## ZrTiO4 (zirconium titanate) (Pc), (010)-oriented surface, 5.0 Å film
PBEsol results
ionisation energy: 7.70 eV

## rutile MgF2 (P42/mnm), neutral Mg vacancy, 24-atom cell
PBE results
remark: doubtful: the moment doesn't fit the electron count, so bands are partly filled on this k-mesh
calculated widest band gap in the vicinity of the Fermi level: 7.256 eV
calculated HOMO-LUMO gap: 0.000 eV
observed: undoped MgF2 (P42/mnm): band gap = 12.2 eV

## FeB4 (Pnnm), (010) surface, 7.9 Å film
PBEsol results
remark: doubtful
D(E) averaged from about 0.2 eV below to about 0.2 eV above EF: 0.373 states/eV per atom

## Sc3AlN4 (I4/mmm), (100)-oriented surface, 4.4 Å film
PET-OMat-S (machine-learned potential) results
E_surf: 0.98 J m⁻²

## HfSnO4 (P21/c), (010)-oriented surface, 9.6 Å film
r2SCAN results
E_surf: 1.53 J m⁻²

## W2SSe3 (P3m1)
PBE+D3(BJ) results
lattice parameter along the a axis: 3.249 angstrom
lattice constant c: 12.62 angstrom

## MgSnGeSiN4 (P1)
SevenNet-0 (machine-learned potential) results
Debye temperature derived from elastic moduli: 456.2 K

## GaAl2P3 (Imm2), (010)-oriented surface, 11.6 Å film
WC results
ionisation energy: 5.56 eV